First-principles data

1. AlAsO₄ (P3₂21): r2SCAN meta-GGA κ_ph,a (300 K, r2SCAN BTE) 3.38 W/m-K, lattice contribution to the thermal conductivity along b at 300 K (Boltzmann transport, r2SCAN meta-GGA) 3.38 W/m-K, κ_ph ∥ c (300 K, BTE, r2SCAN) 7.34 W/m-K, phonon mean free path at 50% cumulative lattice thermal conductivity at 300 K (BTE, r2SCAN) 29.7 nm, Tr(κ_L)/3 of the isotopically pure material at 300 K (BTE, r2SCAN functional) 4.70 W/m-K, r2SCAN BTE 4ph share of heat-carrying phonon scattering at T = 300 K 27.0 %
2. Ba₂AuO₄ (I4/mmm): linear response in PBEsol dimensionless e-ph coupling constant 0.43
3. Na₂AuSb (Cmcm), temperature: 600, bands: hse06, carriers: electrons, doping: 19: r2SCAN's bands fitted to HSE06's (with spin-orbit coupling) energy gap E_g of the band structure used, at the HSE06+SOC level 0.53 eV
4. Lu2MoO6 (P321): r2SCAN+U shear modulus 51 GPa, elastic modulus (E) 136 GPa
5. Ba2Sn4Te5Se (P-3m1), carriers: both: full matrix elements in PBEsol, on HSE06's bands electron mobility μ_e (full matrix elements) 200 cm²/Vs, μ_p (full-matrix-element calculation) 210 cm²/Vs
6. K₃Li₂AlGe₂S₈ (P1): r2SCAN meta-GGA average volume per atom 26.5 A^3/atom
7. Sr₇Ru₃O₁₃ (Pbam): r2SCAN meta-GGA average volume per atom 14.1 A^3/atom
8. beta-cristobalite SiO₂ (I4̄2d), temperature: 300: r2SCAN meta-GGA κ_ph ∥ c (300 K, BTE, r2SCAN) 10.71 W/m-K; vs experiment: SiO2 (α-quartz, P3121): thermal conductivity = 10.7 W/(m K) (single crystal, along c, 323 K)
9. Ca₃YSi₄ (Pmm2): Meep, on r2SCAN polarization extinction ratio (PER) of the wire grid at 365 nm 31.8 dB, WGP transmittance at 365 nm 65 %
10. Ni₄ScIn₆SnO₁₆ (P2/m): r2SCANh (remark: the magnetic order is undecided) largest site-resolved magnetic moment 1.70 μ_B, net magnetization 0.00 T, min(E_non-FM) − E_FM -9 meV per magnetic atom
11. Fe5IrB2 (Amm2): a learned potential, on a structure that the potential relaxed and DFT didn't V_MLIP (MLIP-relaxed geometry, not DFT-relaxed) 10.33 A^3/atom, energy of formation ΔE_f from a machine-learned interatomic potential at the geometry optimized with that potential rather than DFT -0.152 eV/atom, energy relative to competing phases from a machine-learning potential, on a geometry optimized with the potential but not with DFT 39 meV per atom
12. MgCrIrS₄ (Imma): HSE06 hybrid DFT computed E_g^dir 2.17 eV, computed fundamental gap including spin–orbit effects 1.93 eV
13. Co₄PtGa₅ (P4/m), (110) surface plane: r2SCAN meta-GGA work function φ 4.55 eV
14. Li2Nb5Pd (P4mm): r2SCAN meta-GGA average volume per atom 17.2 A^3/atom
15. Mn₃As₂ (Ibam): r2SCAN meta-GGA average volume per atom 20.8 A^3/atom
16. Rb3Ba4AgHf2Zr2Nb4O24 (Cmm2), temperature: 300: r2SCAN meta-GGA lattice thermal conductivity along the most conductive direction at 300 K (BTE, r2SCAN) 3.36 W/m-K, Tr(κ_L)/3 of the isotopically pure material at 300 K (BTE, r2SCAN functional) 3.22 W/m-K, r2SCAN BTE 4ph share of heat-carrying phonon scattering at T = 300 K 15.1 %, phonon mean free path at 50% cumulative lattice thermal conductivity at 300 K (BTE, r2SCAN) 5.5 nm, κ_ph,a (300 K, r2SCAN BTE) 3.13 W/m-K, lattice contribution to the thermal conductivity along b at 300 K (Boltzmann transport, r2SCAN meta-GGA) 3.14 W/m-K
17. Sb₂TeO₈ (P2₁/c), wavelength: 266, thickness: 1200, diameter: 40, bias: 3, gap: HSE06, bands: semilocal: HSE06, with r2SCAN's spin-orbit correction computed absorber energy bandgap (E_g) in the photodiode 2.46 eV
18. ScReB₄ (Pbam): r2SCAN meta-GGA net magnetic moment μ 0.00 Bohr magnetons per atom
19. MnAg2 (I4/mmm): r2SCAN+DMFT at 600 K with a fixed double counting, paramagnetic, with an assumed rate for phonons DMFT-calculated specific electrical resistance at 600 K 106 micro-ohm cm, Seebeck coefficient S at T = 600 K from dynamical mean-field theory 50 uV/K
20. Ge₂TeI₂ (R3̄m): r2SCAN+rVV10 compression modulus 25 GPa
21. BeBON (R3m), temperature: 300: Boltzmann equation in r2SCAN mean phonon thermal conductivity at 300 K calculated with the r2SCAN functional 398.9 W/m-K, lattice thermal conductivity along the least conductive direction at 300 K (BTE, r2SCAN) 257.63 W/m-K, highest-to-lowest directional ratio of lattice thermal conductivity κ_l at 300 K obtained by solving the BTE with r2SCAN force constants 1.82, mean fractional phonon linewidth at T = 300 K from r²SCAN Boltzmann transport calculations 0.11 %, wave-like tunneling fraction of the lattice thermal conductivity at 300 K from the Boltzmann transport equation with r2SCAN 0.10 %
22. KGaAs₄ (Pnma), temperature: 900, bands: hse06, carriers: holes, doping: 19: AMSET without the carriers' screening of phonons (r2SCAN's bands fitted to HSE06's, with spin-orbit coupling) S (AMSET, p = 10¹⁹ cm⁻³, T = 900 K) 472 uV/K, p-type PF_max (AMSET, 900 K) 13.9 μW/(cm K²), maximum p-type power factor along the best axis at 900 K from AMSET 38.7 μW/(cm K²), p-type power factor anisotropy at 900 K (AMSET, best-axis peak over worst-axis value at the same doping) 21.3, figure of merit zT at 900 K and optimal hole doping, using an assumed value of κ_l 0.73
23. AgInS2 (R-3m): r2SCAN+rVV10 calculated density 5.04 g cm⁻³, decomposition energy ΔE_d (compound minus competing phases) 38 meV per atom, cohesive energy per atom 3.51 eV/atom; vs experiment: AgInS2 (chalcopyrite, I-42d): density = 4.97 g/cm³
24. zircon-type ZrSiO₄, temperature: 300: r2SCAN meta-GGA lattice thermal conductivity along the most conductive direction at 300 K (BTE, r2SCAN) 24.18 W/m-K, Tr(κ_L)/3 of the isotopically pure material at 300 K (BTE, r2SCAN functional) 21.96 W/m-K, r2SCAN BTE 4ph share of heat-carrying phonon scattering at T = 300 K 3.6 %, phonon mean free path at 50% cumulative lattice thermal conductivity at 300 K (BTE, r2SCAN) 54.3 nm, κ_ph,a (300 K, r2SCAN BTE) 20.22 W/m-K, lattice contribution to the thermal conductivity along b at 300 K (Boltzmann transport, r2SCAN meta-GGA) 20.22 W/m-K; vs experiment: thermal conductivity = 0.0401 W/(cm K) (zircon, single crystal, in the basal plane, 318.7 K, natural crystal with some impurity)
25. Zr₃SnO₈ (I4̄2m): DD-r2SCANH with spin-orbit coupling computed electronic band gap 6.25 eV
26. Na₄Ga₃Ti₃O₁₂Cl (P4̄3n): r2SCAN, static, by perturbation theory powder-averaged static SHG coefficient 2.19 pm/V, maximum static SHG coefficient for parallel polarizations 2.99 pm/V
27. Li₂W₄O₈I₃Br₇ (P1̄): r2SCAN+rVV10 average volume per atom 22.9 A^3/atom
28. Be₂GeSiN₄ (I4̄2m): DD-r2SCANH with spin-orbit coupling computed electronic band gap 5.40 eV
29. GaO (Pbca), temperature: 300, bands: hse06, carriers: electrons, doping: 19: r2SCAN's bands fitted to HSE06's (with spin-orbit coupling) energy gap E_g of the band structure used, at the HSE06+SOC level 3.11 eV
30. GaAlSb2 (P3m1): r2SCAN+rVV10 net magnetic moment μ 0.00 Bohr magnetons per atom
31. SmNiB₃C (I4̄2m): r2SCAN meta-GGA average volume per atom 9.9 A^3/atom
32. Co₄Be₁₆Al₃ (P4̄3m): r2SCAN meta-GGA formation energy -0.16 eV/atom